Simulation summary

- MgMnSn [P4/nmm, #129], (001)-layered antiferromagnetic order: r²SCAN computed E$_g$ 0.00 eV
- ordered Ga$_{0.625}$Al$_{0.375}$Se$_{0.625}$S$_{0.375}$ [P3m1, #156], at 1.5 GPa: TASK computed E$_g$ 1.49 eV
- MnSe [P$\bar{3}$m1, #164], ε$_{biax}$ = +2% in the (0001) plane: HSE computed E$_g$ 2.73 eV; vs lab value: unstrained MnSe (NaCl type, Fm-3m): band gap 2.5 eV
- Ag$_2$CuSn$_2$ [I4mm, #107]: HSE computed E$_g$ 0.00 eV
- Sr$_2$Fe$_4$GeP$_3$ [Amm2, #38]: PBEsol+DMFT computed E$_g$ 0.00 eV
- CaCoS$_2$O$_8$ [C2/m, #12], +1% [100] uniaxial strain, lateral dimensions fixed: PBEsol+DMFT computed E$_g$ 5.22 eV
- ZrSn2PtS8 [P3m1], +3% uniaxial strain along [1-100]: TASK computed E$_g$ 1.13 eV
- Zn$_3$N$_2$ [P6$_3$/mmc, #194]: HSE computed E$_g$ 0.49 eV; vs lab value: Zn3N2 (Ia-3): optical gap 1.52 eV (film, direct transition assumed, optical absorption)
- V4ZnC2As [P-6m2], -1.5% uniaxial strain along [11-20]: r2SCAN+D3(BJ)-ATM computed E$_g$ 0.00 eV
- TeSeO4 [Pmm2]: HSE06+D3(BJ) computed E$_g$ 2.56 eV
- Sc$_2$Cu$_6$Ge [C2/m, #12], at 6 GPa: GGA-PBEsol computed E$_g$ 0.00 eV
- NaBaVF$_6$ [P312, #149], ε$_{biax}$ = -0.5% in the (0001) plane: HSE computed E$_g$ 3.72 eV
- Ta3GeN [Cmcm]: WC computed E$_g$ 0.00 eV
- HfSnS$_4$ [P$\bar{4}$m2, #115]: evGW@r2SCAN computed E$_g$ 2.39 eV
- Ca$_4$Sn$_2$S$_3$O$_5$ [Pm, #6], ε$_{biax}$ = -0.5% in the (001) plane: PBE0-1/3 computed E$_g$ 3.21 eV
- AuGaSe$_2$ [Ibam, #72]: HSE06+D3 computed E$_g$ 1.57 eV